Simulation summary

compound  symmetry  case  method  remark  result
hafnium diboride  P6/mmm  Li_i diffusion  optB86b-vdW on r²SCAN geometries  not checked against measurements; may not be converged with the cell's size  solution energy at the highest saddle point, relative to bulk Li 7.32 eV
tantalum metal  P4_2/mnm  Zn_i diffusion  RPBE on r²SCAN geometries  not checked against measurements  solution energy at the highest saddle point, relative to bulk Zn 3.67 eV
tungsten disilicide  I4/mmm  Rh_i diffusion  r²SCAN  not checked against measurements; may not be converged with the cell's size  solution energy at the highest saddle point, relative to bulk Rh 7.41 eV
TaN  P-62m  Be migration by the interstitial mechanism  PBEsol on r²SCAN geometries  not checked against measurements; may not be converged with the cell's size  solution energy at the highest saddle point, relative to bulk Be 5.70 eV
molybdenum disilicide  I4/mmm  Cd_i diffusion  r²SCAN  not checked against measurements; may not be converged with the cell's size; a lower, disordered structure isn't counted  solution energy at the highest saddle point, relative to bulk Cd 8.50 eV
zirconium diboride  P6/mmm  Ge_i diffusion  PBEsol on r²SCAN geometries  not checked against measurements; may not be converged with the cell's size  solution energy at the highest saddle point, relative to bulk Ge 13.22 eV
W  Pm-3n  Rh migration by the interstitial mechanism  r²SCAN  not checked against measurements  solution energy at the highest saddle point, relative to bulk Rh 7.21 eV
zirconium  P6_3/mmc  Ir_i diffusion  RPBE on r²SCAN geometries  not checked against measurements; a lower path may be missing  solution energy at the highest saddle point, relative to bulk Ir 0.50 eV